DFT results

| compound | space group | functional | remark | mean electron effective mass [electron masses] |
|---|---|---|---|---|
| CsTl2InBr4 | P2/m | r²SCAN | doubtful | 0.40 |
| Au6TaNbS8 | P-4m2 | r²SCAN | - | 0.24 |
| CsScSeTe | R3m | MVS | - | 0.73 |
| Mg2Zn3S3Te2 | R3m | r²SCAN | - | 0.20 |
| BaY2O4 | Fd-3m | r2SCAN+D3(BJ) | - | 0.47 |
| ScInSSe | R3m | optB88-vdW | doubtful: the gap is so narrow that the bands may be inverted | 0.41 |
| LiLa2AuO2Te2 | P-4m2 | r2SCAN+D3(BJ) | - | 3.73 |
| Cd5S2Se2Te | Imm2 | GGA-PBEsol | - | 0.06 |
| CsClF | I4/mmm | GGA-PBEsol | - | 2.07 |
| TlPbTeCl | R3m | r²SCAN | - | 0.22 |
| MgCd3Zn3S7 | R3m | r²SCAN | - | 0.19 |
| Pb3Zn2SeSTe3 | Cm | GGA-PBEsol | - | 0.21 |
| HfZr2GeC4 | P3m1 | HLE17 | doubtful | 0.62 |
| Cd3MgS2Te2 | R3m | HSE | - | 0.16 |
| BAl3P3As | Pmm2 | TASK | - | 0.39 |
| Mg3ZnGe2O8 | Cm | GGA-PBEsol | - | 0.29 |
| LaSeCl | Pmmn | r2SCAN+D3(BJ) | doubtful | 1.67 |
| Rb2LiLuF6 | Fm-3m | TASK | - | 0.56 |
| Cd5SSeTe3 | R3m | SCAN+rVV10 | - | 0.08 |
| NaBa2CsCl6 | R3 | LDA | - | 0.44 |
| KNaPbHgCl6 | R3 | r²SCAN | - | 0.70 |
| Zn3WN4 | I-42m | HISS | - | 0.64 |
| LiHfNO | P-6m2 | SCAN | - | 0.56 |
| TiSi2C3 | P6_3mc | SOGGA11 | - | 1.79 |
| Mg4SbPN6 | Cm | GGA-PBEsol | - | 0.31 |
| TiZrSnS6 | Cm | vdW-DF2 | - | 0.82 |
| HfSnPt2Se8 | P2/m | HSE06+D3(BJ) | - | 0.35 |
| CdAt2 | R-3m | rMS-RPBEl | - | 0.14 |
| MgPb3S2Se2 | R3m | r2SCAN+SOC | doubtful: the gap is so narrow that the bands may be inverted | 0.30 |
| SrO3 | Aea2 | r2SCAN+D4 | - | 1.22 |
| Al2HfO5 | C2/c | GGA-PBEsol | doubtful | 1.06 |
| Cd3HgS3Se | Amm2 | r2SCAN+SOC | - | 0.10 |